Calculated properties

InGaZnO4 in a low-density amorphous state at 5.24 g/cm³, Ga atom (bonded to 4 O; 3.43 Å from the defect) at an O vacancy (charge +2; the missing O was bonded to 1 Ga and 2 Zn; nearest metals Zn at 2.1 Å, Zn at 3.1 Å, Zn at 3.3 Å, Zn at 3.4 Å and In at 3.4 Å) by LAK on r2SCAN geometries (remark: such values missed their lab check; a learned potential made the glass; includes a lasting rearrangement of the glass) => C_Q(⁷¹Ga) -8.2 MHz